First-principles data

* ferroelectric orthorhombic hafnium dioxide, Ta_{i} center, in the lowest-lying minimum on its diffusion path: HSE (remark: depends on the cell's size; a rival form or path lies close; not checked against measurements) ΔV_rel (q = +2, E_F = E_V) 18.3 Å^3, relaxation volume at charge +2, Fermi level at the bottom of the conduction band 21.1 Å^3
* rock-salt titanium mononitride [Fm-3m], Pd_{Ti} center: RPBE (remark: not checked against measurements) V_rel 5.6 Å^3, biaxial strain coefficient of the defect formation energy ((001) plane, tensile positive), lowest value over all orientations -156 meV/%, largest (most positive or least negative) strain derivative of the formation energy among defect orientations, (001) biaxial tension -113 meV/%, rate of change of the formation energy with uniaxial-stress tensile strain along [100], lowest value over orientations -81 meV/%, dE_f/dε for uniaxial stress ∥ [100] (ε > 0 in tension, max. over orientations) -46 meV/%
* CoSi2 [Fm-3m], off-center Mo on Co's site: r²SCAN point-defect relaxation volume from a 192-site supercell calculation 9.8 Å^3, nearest defect atom–Si distance 2.39 Å, Mo defect-atom offset from the site center, Δr 0.73 Å, Bader charge on the Mo point-defect atom -0.06 e
* 4H-SiC [P63mc], interstitial Ni, in the lowest form on its migration path: HSE (remark: not checked against measurements) relaxation volume of the defect with charge 0 8.4 Å^3
* diamond cubic Si [Fd-3m], B on Si's site next to interstitial Mn, in its lowest form at each charge: r²SCAN relaxation volume of the defect with charge 0 -11.7 Å^3, lowest (most negative or least positive) strain derivative of the formation energy among defect orientations, (001) biaxial tension, q = 0 76 meV/%, upper bound over defect orientations of the formation energy change per unit tensile biaxial strain in the (001) plane, defect charge 0 96 meV/%, minimum ∂E_form/∂ε over orientations, uniaxial tension along [110] with lateral relaxation, charge state 0 25 meV/%, strain derivative of the defect formation energy for uniaxial stress along [110] (tensile strain positive), charge state 0, maximum over defect orientations 54 meV/%
* B2 ruthenium aluminide, Mg_{Ru} center: RPBE (remark: not checked against measurements) V_rel 6.2 Å^3, slope of the defect formation energy versus biaxial strain in the (001) plane (tensile positive) -80 meV/%, formation energy change per unit tensile strain under [100] uniaxial stress -27 meV/%
* zinc-blende gallium(III) arsenide, As_{i} center, most stable geometry for each charge state: DD-r2SCAN ΔV_rel (q = -1, E_F = E_V) 28.4 Å^3, relaxation volume at charge -1, Fermi level at the bottom of the conduction band 10.2 Å^3, (dE_f/dε_∥)_min over orientations, (001) biaxial strain, tension positive, q = -1, E_F = E_VBM -228 meV/%, (dE_f/dε_∥)_max over orientations, (001) biaxial strain, tension positive, q = -1, E_F = E_VBM -65 meV/%, strain derivative of the defect formation energy for uniaxial stress along [110] (tensile strain positive), charge state -1, E_F at the VBM, minimum over defect orientations -112 meV/%, formation energy change per unit tensile strain under [110] uniaxial stress, highest value over orientations, q = -1, E_F at the valence band maximum -32 meV/%
* α-aluminium oxide [R-3c], Ge_{Al}-H_{i} complex, most stable geometry for each charge state: DD-r2SCAN (remark: not checked against measurements) ΔV_rel (q = -2, E_F = E_V) 18.4 Å^3, relaxation volume at charge -2, Fermi level at the bottom of the conduction band 2.3 Å^3, strain derivative of the defect formation energy, dE_f/dε, for biaxial tension in the (001) plane, q = -2, E_F at the VBM -720 meV/%, linear coefficient of E_f(ε) for uniaxial stress in the [100] direction, ε > 0 in tension, charge state -2, ε_F at the VBM -254 meV/%
* epsilon-cobalt monosilicide, Al_{Si} center: r²SCAN (remark: not checked against measurements) V_rel 2.3 Å^3, slope of the defect formation energy versus biaxial strain in the (001) plane (tensile positive) -44 meV/%, formation energy change per unit tensile strain under [100] uniaxial stress -16 meV/%
* L12 scandium trialuminide [Pm-3m], Li_{Al} center: r²SCAN (remark: not checked against measurements) V_rel 2.1 Å^3, biaxial strain coefficient of the defect formation energy ((001) plane, tensile positive), lowest value over all orientations -23 meV/%, largest (most positive or least negative) strain derivative of the formation energy among defect orientations, (001) biaxial tension -12 meV/%, rate of change of the formation energy with uniaxial-stress tensile strain along [100], lowest value over orientations -14 meV/%, dE_f/dε for uniaxial stress ∥ [100] (ε > 0 in tension, max. over orientations) -5 meV/%
* C [Fd-3m], N on C's site next to interstitial C, in its lowest form at each charge: DD-r2SCAN ΔV_rel (q = +1, E_F = E_V) 9.8 Å^3, relaxation volume at charge +1, Fermi level at the bottom of the conduction band 10.6 Å^3, (dE_f/dε_∥)_min over orientations, (001) biaxial strain, tension positive, q = +1, E_F = E_VBM -732 meV/%, (dE_f/dε_∥)_max over orientations, (001) biaxial strain, tension positive, q = +1, E_F = E_VBM -161 meV/%, strain derivative of the defect formation energy for uniaxial stress along [110] (tensile strain positive), charge state +1, E_F at the VBM, minimum over defect orientations -362 meV/%, formation energy change per unit tensile strain under [110] uniaxial stress, highest value over orientations, q = +1, E_F at the valence band maximum -61 meV/%
* W (tungsten) [Im-3m], Br_{i} center, minimum-energy Br site, 5 W in the coordination shell, with W dislodged from host lattice sites: r²SCAN (remark: rough, from a coarse k-mesh) V_rel 25.0 Å^3
* ZrSiO4 [I41/amd], P on Si's site, in its lowest form at each charge: DD-r2SCAN (remark: not checked against measurements) ΔV_rel (q = -1, E_F = E_V) 5.0 Å^3, relaxation volume at charge -1, Fermi level at the bottom of the conduction band 0.7 Å^3, strain derivative of the defect formation energy, dE_f/dε, for biaxial tension in the (001) plane, q = -1, E_F at the VBM -18 meV/%, strain derivative of the defect formation energy for uniaxial stress along [100] (tensile strain positive), charge state -1, E_F at the VBM, minimum over defect orientations -13 meV/%, formation energy change per unit tensile strain under [100] uniaxial stress, highest value over orientations, q = -1, E_F at the valence band maximum -4 meV/%
* low quartz (silicon dioxide), Cu_{Si} center, most stable geometry for each charge state: r²SCAN (remark: not checked against measurements) relaxation volume of the defect with charge 0 2.7 Å^3
* InGaZnO4 [P2/m], Ga on Zn's site, with its cations ordered, in its lowest form at each charge: DD-r2SCAN (remark: not checked against measurements) ΔV_rel (q = +1, E_F = E_V) 0.2 Å^3, relaxation volume at charge +1, Fermi level at the bottom of the conduction band 3.9 Å^3, strain derivative of the defect formation energy, dE_f/dε, for biaxial tension in the (001) plane, q = +1, E_F at the VBM 100 meV/%, linear coefficient of E_f(ε) for uniaxial stress in the [100] direction, ε > 0 in tension, charge state +1, ε_F at the VBM 27 meV/%
* β-silicon nitride [P6_3/m], C_{Si}-H_{i} complex, most stable geometry for each charge state: DD-r2SCAN (remark: not checked against measurements) ΔV_rel (q = -1, E_F = E_V) -3.0 Å^3, relaxation volume at charge -1, Fermi level at the bottom of the conduction band -5.3 Å^3, strain derivative of the defect formation energy, dE_f/dε, for biaxial tension in the (001) plane, q = -1, E_F at the VBM -65 meV/%, strain derivative of the defect formation energy for uniaxial stress along [100] (tensile strain positive), charge state -1, E_F at the VBM, minimum over defect orientations -81 meV/%, formation energy change per unit tensile strain under [100] uniaxial stress, highest value over orientations, q = -1, E_F at the valence band maximum 42 meV/%